Calculations on the reaction Ru(PhEt)(Et-chd·H)* + H2 → RuH(PhEt)(Et-chd·H)* + H* (with that H on an atom that held the fragment) on amorphous SiO2 with 4.1 OH per nm², carrying the product of O-H* + Ru(PhEt)(Et-chd) → O-Ru(PhEt)(Et-chd·H)* (1.45 nm² cell) with r2SCAN+rVV10 (remark: not checked against measurements; a lower path may exist; one patch of a glass that a learned potential made; other bonds change too; the precursor's own reaction is doubtful; the saddle may be that of another motion; the slab has a lower form) yield an activation barrier (from the adsorbed state) of 0.83 eV and a transition-state energy (relative to the separated reactants) of 0.75 eV.